DFT results

With r2SCAN+rVV10, we obtain for the etch step *TiF + HF(g) → *TiF-F + H (on 1 O) (HF splitting its H-F bond; once the site has reacted with 1 HF) on bare anatase TiO2(101) (periodic surface cell, 1.16 nm² in area) (remark: not checked against measurements) an E_ads of the reactant prior to reaction (more negative = stronger binding) of -0.84 eV and a reaction energy relative to the separated reactants of 0.12 eV.
Calculations on gaseous ZrS2⁺ (doublet, cation of: zirconium disulfide) with ωB97X-D3(BJ) yield an ω_1 (harmonic, 3 modes in ascending order) of 159 1/cm, an ω_2 (harmonic, 3 modes in ascending order) of 334 1/cm and an ω_3 (harmonic, 3 modes in ascending order) of 571 1/cm.
With a mean-field microkinetic model on r2SCAN+rVV10//rev-vdW-DF2 (worse than guessing on published processes), we obtain for TiSi2 thermal ALD with sequential TiF4 and Si3H8 pulses on Si-terminated C54-type TiSi2(111) (doses: 10 Pa for 2 s then 100 Pa for 10 s, with 5 s purges) (remark: this model missed its lab check; some by-products' volatility is assumed; saturation is unsure, as dense layers rebuild the surface; a dose's limit may be the assumed depth at some temperatures) an onset temperature of the ALD window in a scan from 50 to 400 °C of 250 °C.
Calculations on MoOF4 adsorbed on a full inhibitor layer of (dimethylamino)trimethylsilane (bound by SiMe3(NMe2) + H* → SiC3H9* + C2H7N; 2.7 per nm²), less one molecule per cell, on amorphous Al2O3 with 7.2 OH per nm² (1.11 nm² cell) with transition-state theory on HSE06-D3(BJ)//r2SCAN+rVV10 (remark: not checked against measurements; one patch of a glass that a learned potential made; the slab has a lower form; with estimated vibrations) yield a molecular desorption activation energy from the local Arrhenius slope at 400 °C of 1.43 eV, a lg(k_des/s⁻¹), molecular desorption, T = 250 °C of 3.7, a lg(k_des/s⁻¹), molecular desorption, T = 400 °C of 6.8 and a lg(k_des/s⁻¹), molecular desorption, T = 550 °C of 8.7.
With rev-vdW-DF2, we obtain for adsorbed BH2 on Mo(111) (remark: this method missed its lab check) an E_form using BH3 gas and H2 gas as references of -2.52 eV.
Calculations on a TiSi(201) slab [Pnma, orthorhombic] (outer planes as cut: TiSi/Si/Si/TiSi at depths of 0.0/0.6/0.9/1.5 Å, axes: 6.5 × 3.6 × 5.0 Å) with r2SCAN+rVV10//rev-vdW-DF2 (remark: not checked against measurements) yield an E_surf (at mid-range chemical potentials) of 2.92 J/m^2.
Calculations on Ge–Ge oxidation by H2O2(aq) in the GeH(OH)2-GeH3 cluster model of Ge (reactants plus 3 explicit H2O, etchant conc. 1 M, multistep oxidative route) with LC-ωPBE-D3(BJ)/SMD//B3LYP-D4 (remark: this method missed its lab check; the change with temperature is unreliable; a lower path may exist; ωB97M-V's barriers for Ge and SiGe are far above those from measured etch rates) yield a log10 of the reaction rate per bond in 1/s from the Eyring equation at 80 °C with 1 M etchant of -12.8.
Calculations on (111) cleavage through a layer of interstitial H in Si [Fd-3m, cubic] (H coverage 1.95 atoms nm⁻² or 1 per 4 primitive 1×1 cells, no net cell charge, cleavage through a 2.36 Å interlayer gap) with r2SCAN meta-GGA (remark: not checked against measurements; may be of another magnetic state) yield a change in unrelaxed cleavage energy per H atom with respect to the pristine crystal of -2.24 eV, a peak tensile stress in unrelaxed cleavage of 17.5 GPa and a relative change in cohesive strength (peak traction) vs. the pure crystal of -21.5 %.
With transition-state theory on RPBE with r2SCAN+rVV10's prefactor, we obtain for a single Cu adatom on Al(100) (remark: the same calculation in r2SCAN+rVV10 missed its lab check on barriers; the prefactor is assumed, and may be tenfold off) a rate constant kex(25 °C) per path for exchange with a surface atom of 6e+06 s⁻¹, a rate constant kex(100 °C) per path for exchange with a surface atom of 9.2e+07 s⁻¹, a rate constant kex(250 °C) per path for exchange with a surface atom of 2.1e+09 s⁻¹ and a rate constant kex(400 °C) per path for exchange with a surface atom of 1.2e+10 s⁻¹.
With HSE06 hybrid DFT, we obtain for wurtzite Al0.67Sc0.33N co-doped with Zn (2.08% of cation sites) and Ti (2.08% of cation sites) (σ = 0, monodomain, single SQS configuration, Al30Sc16TiZnN48) (remark: the same calculation in r2SCAN+rVV10 missed its lab check) a d33 of 25.2 pm/V, a d31 of -8.8 pm/V, a d15 of -2.2 pm/V and an effective d33,f of a film clamped by its substrate, along c of 13.36 pm/V.
With B2GP-PLYP-D3(BJ)//ωB97X-D3(BJ), we obtain for electron-attachment-induced NH2 loss from gas-phase NiCl(NH2) giving NiCl⁻ (remark: not checked against measurements; a ground state's spin is unsure) a 0 K thermochemical limit for the reaction of 1.93 eV.
With HSE06-D3(BJ)//r2SCAN+rVV10, we obtain for the etch step (*NH)2(*O)SiF + H(g) → (*NH)(*O)SiHF + *NH• (H• breaking the Si-N back bond, from the Si side; NH in place of two of the site's O neighbours) on α-cristobalite SiO2(101) with 4.9 single silanols per nm² (1.63 nm² cell) (remark: this method missed its lab check on barriers; semilocal DFT tends to lower or remove radicals' barriers) an intrinsic barrier from the adsorbed state of 1.34 eV, a saddle-point energy relative to the separated reactants of 1.30 eV and an overall activation energy, taken as the largest climb from any state to a later one of 1.34 eV.
Calculations on the removal of one surface atom as InBr3(g) on initially bare (110)-oriented InP after a surface uptake of 2.0 × 10¹⁴ HBr/cm² (periodic surface cell, 1.47 nm² in area) with r2SCAN+rVV10 (remark: not checked against measurements; an upper bound) yield a removal energy at the easiest site found, with any ligands taken from the surface of 3.92 eV.
With r2SCAN+rVV10, we obtain for a 6-atom W cluster on bare WC(0001), ending in W (most favorable adsorption geometry found, cluster unreacted with the surface) (remark: this method missed its lab check; a larger cell may hold a lower, longer shape) an energy released per atom when isolated adatoms aggregate into the cluster (positive if exothermic) of 0.75 eV, an energy to remove one atom from the cluster as an isolated adatom of 1.14 eV, an energy per atom relative to the bulk metal of 1.47 eV, an Eb/n relative to isolated gas-phase atoms (positive = bound) of 6.88 eV, an energy to split into supported clusters of 4 and 2 atoms of 1.27 eV and an energy to split into supported clusters of 3 and 3 atoms of 2.20 eV.
Calculations on an ordered monolayer of the carboxylic acid C13H10O2 (R-COOH → RCOO* + H*, R = biphenyl-4-yl, H* on a surface anion) on unmodified Cu2O (111) surface (surface density 3.23 molecules per nm², 1 in each cell) with BEEF-vdW on rev-vdW-DF2 geometries (remark: this kind of calculation missed its lab check; such changes were mostly too negative; a non-stoichiometric surface may be more stable; protons moved, so the layer isn't quite the equation's product; includes a rearrangement of the surface) yield a coating-induced vacuum level shift without band bending of -1.50 eV.
Calculations on nonpolar layered hexagonal AlN with its layers kept flat and 16.7% of its cation sites taken by B in unbroken chains along c (no applied stress or strain, modeled with an Al40B8N48 cell) with DFT-LDA (remark: not checked against measurements) yield an energy relative to the wurtzite-type (B4) structure of 325.3 meV per formula unit.
With PBEsol + Landauer transport, we obtain for interstitial B at the (211) twin boundary in θ-CuAl2 (2.71 solutes per nm² of boundary) (remark: the same calculation in r2SCAN missed its lab check on pure metals' clean boundaries; may include another fault beside the boundary; the solute changed the boundary's structure; may not be converged) a change in specific resistance relative to the clean grain boundary of 0.186 fΩ m², a resistance-area product of 1.05 fΩ m², a mean reflection coefficient for electrons of 51.0 % and a Landauer conductance divided by cross-sectional area of 0.4843 ×10¹⁵ S/m².
Calculations on the reaction SiH2(g) → SiH2* (addition to dangling bonds; the Si atom bridges the two sites) at two neighbouring atoms of a step's edge (bare Si and bare Si) on stepped (000-1) surface of 4H-SiC (bilayer step height), all other surface sites capped by H (slab model with a 2.62 nm² lateral cell) with r2SCAN+rVV10 (remark: a structure isn't fully relaxed; its electronic state is in doubt; one of the step's bonds has already formed) yield a change in the pre-reaction adsorption energy on including ZPE of 0.12 eV.
Calculations on the post-reaction complex of the ligand exchange HfF4 + AlH3 → HfHF3 + AlH2F in the gas phase (S = 0) with PBE0-D3(BJ)//ωB97X-D3(BJ) (remark: not checked against measurements) yield a H(298 K) − ΣH(free reactants, 298 K) of -109.0 kJ/mol.
With r2SCAN+rVV10, we obtain for initially bare NiSi(010), in the setting Pnma, whose b is the shortest axis, after adsorbing 10.6 F per nm² (1.13 nm² cell) (remark: a rebuilt layer, which a real surface needn't reach; from a provisional projection; the starting surface has a lower form) a mean ICOHP prior to modification of the retained back-bonds to Ni and Si neighbours, for surface Si later bound to 1 newly introduced F of -2.10 eV and a ⟨ICOHP⟩ after modification (intact back bonds to Ni and Si, surface Si with 1 added F) of -2.44 eV.
With PBE0-D3(BJ)/SMD//B3LYP-D4, we obtain for the aqueous cleavage of the Si-O bond of Si(OH)3-OSi(OH)3 (a cluster model of SiO2) by water (helped by NH4⁺) (extra explicit waters: 3, etchant: 1 M, mechanism: associative) (remark: this method missed its lab check) a ΔG(separated reactants → product complex) at 25 °C of 18.6 kJ/mol.
With DFT (PBEsol), we obtain for polar orthorhombic (Pca21) HfO2 with Ce on 6.25% of the cation sites ((111) film at -2% biaxial strain, one quasi-random Hf30Ce2O64 cell, uniform polarization reversal through the tetragonal structure) (remark: not checked against measurements; the tetragonal structure is distorted) a ferroelectric switching energy barrier of 55.3 meV per formula unit, an energy difference between the reversed and initial states at fixed dopant positions of 8.3 meV per formula unit and a Ps = ΔP/2 along the c axis of 55.4 μC/cm².
With r2SCAN+rVV10, we obtain for W_5 cluster supported on a MoTe2 monolayer (most favorable adsorption geometry found, cluster unreacted with the surface) (remark: this method missed its lab check) an energy per atom relative to the bulk metal of 3.69 eV and an Eb/n relative to isolated gas-phase atoms (positive = bound) of 4.67 eV.
With TASK, we obtain for a regular As-As bond with added 2 H near the interface of Al2O3 on As-terminated In0.5Ga0.5As(001) (distance from interface 1 1.2 Å, within In0.5Ga0.5As, upper (001) face ending in As and adjoining Al2O3) (remark: one site in one model; one charge is only metastable; the same calculation in HSE06 missed its lab check) a thermodynamic charge transition level ε(+1/0) referenced to the In0.5Ga0.5As valence band maximum of -0.15 eV.